Calculated properties

Calculations on BaPr2FeS5 (I4/mcm) with r2SCAN yield a V/N of 23.7 Å^3/atom. With r2SCAN, we obtain for Gd2Mn2O5S2 (I4/mmm) a V/N of 14.4 Å^3/atom.